DFT results

Ti4NbRh3 (P4/mmm)
functional: r²SCAN
imaginary part of the dielectric constant due to interband transitions at 3 eV: 20
imaginary part of the dielectric constant due to interband transitions at 5 eV: 12

YSc14Zr (P4/mmm)
functional: r²SCAN
electronic density of states at the Fermi level N(E_F): 1.02 per eV per atom

PrTeCl (P4/nmm)
functional: HSE06
remark: 4f levels left out
computed minimum direct band gap: 1.01 eV
computed band gap with SOC: 0.71 eV
computed minimum direct band gap with spin-orbit coupling: 0.71 eV

Ta2Mn3Fe (R-3m)
functional: r²SCAN
single-crystal elastic constant C11: 309 GPa
single-crystal elastic constant C12: 97.6 GPa
single-crystal elastic constant C13: 101 GPa
single-crystal elastic constant C33: 359 GPa
single-crystal elastic constant C44: 116 GPa
single-crystal elastic constant C14: 11.6 GPa

ScTiNiSi2 (C2/m)
functional: r²SCAN
per-atom electron population of the occupied Sc(3d) states: 2.0
centroid of the occupied Sc 3d PDOS (E_F = 0): -2.33 eV
per-atom electron population of the occupied Ti(3d) states: 2.9
centroid of the occupied Ti 3d PDOS (E_F = 0): -1.51 eV
per-atom electron population of the occupied Ni(3d) states: 8.9
centroid of the occupied Ni 3d PDOS (E_F = 0): -2.46 eV

α-SrHfSe3
functional: r2SCAN+rVV10
atomic volume: 25.4 Å3/atom

Ce2O2Te (I4/mmm)
functional: r²SCAN
magnetic moment per atom: 0.40 Bohr magnetons per atom

Ti6CCl12 (P1)
functional: HSE06
computed minimum direct band gap: 2.01 eV